Formula & Space group & Method & E$_{exfol}$ [meV Å⁻²] \\
\hline
cobalt diperchlorate (Co(ClO$_4$)$_2$) & #148 & r²SCAN+rVV10 & 12.3 \\
CuNbS$_3$ & #11 & r²SCAN+rVV10 & 20.6 \\
CuTe2Cl & P21/c & r²SCAN+D4 & 18.6 \\
BaSnF4 & P4/nmm & r²SCAN+rVV10 & 19.9 \\
LaHCl$_2$ & #194 & rev-vdW-DF2 & 11.9 \\
Bi$_3$Al$_2$Te$_3$I$_2$Br$_7$ & #8 & r²SCAN+D4 & 22.8 \\
YPtCl$_7$ & #146 & r²SCAN+rVV10 & 10.1 \\
IrSCl$_3$ & #4 & r²SCAN+rVV10 & 10.5 \\